* Cu$_{2}$AlGa$_{3}$O$_{8}$ in R$\bar{3}$m, rhombohedral: DFT-PBEsol (remark: without LO-TO splitting) highest zone-center phonon 668 cm-1
* Mg$_{2}$CdHgZn$_{2}$Te$_{6}$ in P2, monoclinic, (001) plane strained biaxially by +1.2%: PET-OMat-S (machine-learned potential) (remark: without LO-TO splitting) highest zone-center phonon 247 cm-1